First-principles data

transition-state theory on optB88-vdW//r2SCAN+rVV10 (no better than guessing on published processes) gives the initial uptake of tricarbonyl(2,3-dimethylbutadiene)ruthenium with no inhibitor on Mo(110), with half a layer of O in threefold hollows (2×1) versus methylated amorphous SiO2 (a model of SiOCH), with 2.8 Si-CH3 and 1.4 OH per nm² (under 10 Pa of precursor) (remark: r2SCAN+rVV10 missed its lab check on sticking probabilities; first steps on ideal surfaces, not a film's selectivity; one patch of a glass that a learned potential made; the limits are for a further step that takes 1 s or no time; the slab may have a lower form; this approach missed its lab check on selectivity; uptake on O-covered Mo may be too high; uptake on SiOCH may be too low) a lower limit of log10 of the uptake rate on O-covered Mo over that on SiOCH (250 °C) of 5.5, a lower limit of log10 of the uptake rate on O-covered Mo over that on SiOCH (350 °C) of 2.4, a upper limit of log10 of the uptake rate on O-covered Mo over that on SiOCH (250 °C) of 11.5 and a upper limit of log10 of the uptake rate on O-covered Mo over that on SiOCH (350 °C) of 11.7.